Formula & Symmetry & Case & Functional & Lowest optical-branch frequency at the BZ center (negative for an imaginary mode) [cm^-1] \\
\hline
C$_{20}$H$_{20}$S$_2$ & #2 & - & r2SCAN+D3(BJ) & 41.57 \\
NbMnAl & P63/mmc & - & MACE-MPA-0 (machine-learned potential) & -78.30 \\
NiAl2B2 & P4/mbm & - & HSE06 & 184.2 \\
Pd2CuSn & P4/mmm & - & vdW-DF3-opt1 & 94.38 \\
Ba5YO6 & C2/m & - & MACE-MPA-0 (machine-learned potential) & 53.42 \\
In4BN2As3 & R3m & - & PET-OMAD-S (machine-learned potential) & 24.71 \\
mercury(I) fluoride & #139 & - & LDA & 43.83 \\
niobium cobalt nickel silicide (NbCoNi$_2$Si$_5$) & #44 & - & PET-OMat-S (machine-learned potential) & 88.12 \\
potassium erbium sulfide (KErS$_2$) & #194 & - & PET-OMat-S (machine-learned potential) & 35.78 \\
Zn$_4$CsP$_2$As & #123 & - & PET-OMat-S (machine-learned potential) & 36.68 \\
intermetallic Au$_2$Ag$_3$ & #166 & - & SevenNet-l3i5 (machine-learned potential) & 29.24 \\
C5H8F4N2O & C2/c & at 2 GPa & r2SCAN+D3(BJ) & 16.30 \\
Al$_2$Ga$_3$P$_4$As & #160 & - & PET-MAD-S 1.6 (machine-learned potential) & 52.86 \\
thallium silver cadmium sulfide (TlAgCdS$_2$) & #13 & - & PET-OMAD-S (machine-learned potential) & 18.64 \\
YBO$_2$Se & #36 & - & MACE-MPA-0+D3(BJ) (machine-learned potential) & 81.54 \\
intermetallic Fe$_5$Co$_2$Pt & #160 & - & EAM (force field) & 114.2 \\